Simulation summary

- CuAsF6 (copper(I) hexafluoroarsenate) (C2/m): r²SCAN volume 13.8 A^3/atom
- dimorphite (As4S3) (Pnma): r²SCAN+rVV10 ΔEf -0.12 eV per atom
- Ba2SiS4 (barium thiosilicate) (Pnma): r²SCAN+rVV10 magnetic moment 0.00 μ_B/atom
- NaMgAl13Te20 (P1): DD-RSH-CAM with spin-orbit coupling theoretical lowest direct band-to-band transition energy minus band gap in DD-RSH-CAM 0.06 eV
- LiMg14InSe2S14 (P4/mmm): HSE crystal density 3.07 g/cm^3
- Rh2Pd2ZnIn3 (Pn-3m): r²SCAN+rVV10 magnetic moment 0.00 μ_B/atom
- Hf5TaPt6In4Sb2 (C2), neutral V_In, In-rich: r²SCAN E_form 3.12 eV
- Ti2Cu2GeSi (Pmn21), (120) surface: r²SCAN vacuum work function 4.57 eV
- V2O5 (vanadia) (P42/mbc), (100)-oriented surface: r²SCAN surface energy per unit area 0.13 J/m²
- Hf2Sn3O10 (Pmn21): HSE magnetic moment 0.00 μ_B/atom
- CsKIn2F6 (Pc): r²SCAN volume 19.8 A^3/atom
- Nb3Ir5(001) (P4/mmm): RPA, on RPBE's structures CO adsorption energy E_ads calculated within the random-phase approximation (RPA) -2.20 eV
- FeNbO4 (iron orthoniobate) (Pmma): the RPA on the spins' coupling (on r²SCAN+U's orbitals) E_AFM − EFM (RPA) -132 meV per magnetic atom
- Cu2In3 (I4/mmm): r²SCAN+rVV10 ΔEf 0.10 eV per atom
- PbAlSbO6 (P312): r²SCAN+rVV10 volume 12.7 A^3/atom
- GdAl34BN36 (P3m1): r²SCAN (remark: the magnetic order is undecided) magnetic moment 0.10 μ_B/atom